{"formula": "Cs2BiOF5", "sg": "I4mm, no. 107", "xc": "DFT-PBEsol", "Hill shear modulus [GPa]": 4.57, "polycrystalline Young's modulus (Hill) [GPa]": 12.10, "single-crystal elastic constant C11 [GPa]": 18.78, "single-crystal elastic constant C12 [GPa]": 9.07, "single-crystal elastic constant C13 [GPa]": 8.08}
{"formula": "InAsO4", "sg": "I4_1/a, no. 88", "xc": "DFT-PBEsol", "Hill shear modulus [GPa]": 51.22, "polycrystalline Young's modulus (Hill) [GPa]": 138.7, "single-crystal elastic constant C11 [GPa]": 295.9, "single-crystal elastic constant C12 [GPa]": 142.0, "single-crystal elastic constant C13 [GPa]": 111.8}
{"formula": "ordered Ba0.2Sr0.4Ca0.4Te", "sg": "C2/m, no. 12", "xc": "MACE-MPA-0 (machine-learned potential)", "Hill shear modulus [GPa]": 21.71, "polycrystalline Young's modulus (Hill) [GPa]": 53.71, "highest zone-center phonon frequency of the computed cell [1/cm]": 156.8, "mixing enthalpy with respect to C2/m BaCa4Te5 and C2/m BaSr4Te5 [meV per atom]": 6.580, "ν_VRH": 0.237, "polycrystalline longitudinal elastic wave velocity v_l [km/s]": 3.696}
{"formula": "ordered InAs0.8Sb0.2", "sg": "R3m, no. 160", "xc": "PET-MAD-S 1.6 (machine-learned potential)", "Hill shear modulus [GPa]": 22.97, "polycrystalline Young's modulus (Hill) [GPa]": 60.11, "single-crystal elastic constant C11 [GPa]": 87.58, "single-crystal elastic constant C12 [GPa]": 36.89, "single-crystal elastic constant C13 [GPa]": 31.28, "single-crystal elastic constant C33 [GPa]": 96.34}